Calculated properties

* F on O's site in amorphous InGaZnO4 of low density (5.24 g/cm³), at an O site originally bonded to Ga at 1.84 Å, Ga at 1.84 Å, Zn at 2.04 Å, Fermi level at the conduction band minimum, against ½F2 and ½O2: HISS (remark: a learned potential made the glass; not checked against measurements; one site in one model; the ion has left its site, so it's more like an interstitial near a neutral vacancy) formation energy of the defect in the -1 charge state 0.31 eV